Calculations on Au₅Ag (101̄0) [#189] (12.9 Å film) with PBEsol yield a work function of 5.02 eV. With optB88-vdW, we obtain for SiSn (100) [#5] (8.5 Å film, hydrogen-capped) an ionization energy of 5.07 eV. Calculations on a substitutional phosphorus impurity at the oxygen site (5-fold site) in Ca₅Ir₃O₁₂ [#189] (1 in 24) with HSE06 yield a substitution energy of 5.48 eV. Calculations on LaPSe (110) [#62] (10.3 Å film) with PBEsol yield a surface formation energy of 0.79 J m-2. Calculations on MnGa₂O₄ (010) [#12] (4.5 Å film) with HSE06 (remark: not the ground state) yield a maximum local spin moment of 4.445 μB. With optB86b-vdW, we obtain for an isolated sheet of Bi₃S₄ [#166] (1 layer) (remark: doubtful) a work function of 4.94 eV. With r2SCAN, we obtain for Mg₃Ga (311) [#221] (11.7 Å film) a DOS near E_F (about ±0.2 eV) of 0.385 states/eV per atom. Calculations on Mg₃Zn₂Sn [#123] with HSE06 yield a computed energy gap of 0.00 eV.